According to r2SCAN+rVV10, MeSH adsorbed on bare θ-TaN(0001), ending in Ta (molecular adsorption, coverage 1.12 nm⁻²) (remark: the surface is metastable, as it has a lower form; at best metastable, as a reacted form is lower in r2SCAN+rVV10) has a shortest adsorbate–surface S–Ta distance of 2.46 Å, a maximum change in S–H bond length upon adsorption of 0.031 Å, a maximum change in S–C bond length upon adsorption of 0.014 Å and a maximum change in C–H bond length upon adsorption of 0.004 Å.
At the r2SCAN+rVV10 level, H₂S on an otherwise clean Ta(110) surface (molecular adsorption, coverage 0.81 nm⁻²) (remark: at best metastable, as a reacted form is lower in r2SCAN+rVV10) shows a shortest adsorbate–surface S–Ta distance of 2.52 Å and a maximum change in S–H bond length upon adsorption of 0.022 Å.